DFT results

Within HSE06-D3(BJ)//r2SCAN+rVV10, the etch step HCl(g) → Cl (held as an anion, near the surface but with no covalent bond to it) + H (on 1 O) (HCl splitting its H-Cl bond, starting over Ga and O) on amorphous InGaZnO4 with 6.9 OH per nm² (1.16 nm² cell) (remark: not checked against measurements; one patch of a glass that a learned potential made; other bonds change too; the surface is metastable, as it has a lower form) is found to have an energy of the same dissociation (from the separated reactants to its lowest product found, which may be bonded otherwise than in the equation) of -1.91 eV.